DFT results

We ran r2SCAN on the 60 Ga atoms in amorphous Ga-Zn-O with Ga:Zn = 5:1 (quenched sample no. 8, free of defects) (remark: not checked against measurements; a learned potential made the glass) and found that its Ga 1s XPS binding energy shift from the all-Ga average (initial-state approximation, mean of the 33 sites coordinated to 4 O) is -0.04 eV and its Ga 1s XPS binding energy shift from the all-Ga average (initial-state approximation, mean of the 25 sites coordinated to 5 O) is 0.03 eV. When the 21 Ga atoms in amorphous mixed oxide of indium, gallium and zinc in the atomic proportions 1:3:6 (quenched sample no. 8, free of defects) is calculated with r2SCAN (remark: not checked against measurements; a learned potential made the glass), the Ga 1s XPS binding energy shift from the all-Ga average (initial-state approximation, mean of the 20 sites coordinated to 4 O) is 0.00 eV.